First-principles data

| Compound | System | Method | Remark | Impurity segregation energy, bulk Ru interstitial site as zero (negative = exothermic segregation) [eV] |
|---|---|---|---|---|
| C-doped (10-12)[1-210] symmetric tilt GB in hcp Ru | Ru substitutional site, 1.3 Å off the boundary plane, 1 solute/0.69 nm² | DFT-r2SCAN | this method missed its lab check; the solute relaxes over 1 Å off that site | 0.81 |